First-principles data

Q: What does HSE give for interstitial Ru in Zn4SeS3 (space group P-43m) (ordered alloy)?
A: The minimum Ru–S interatomic distance in charge state +2 is 2.57 Å, the minimum Ru–S interatomic distance in charge state +1 is 2.57 Å and the minimum Ru–Zn interatomic distance in charge state 0 is 2.54 Å.